| crystal | space group | method | magnetic moment [μB/atom] |
|---|---|---|---|
| HfCaO3 | Cmcm | PBE | 0.00 |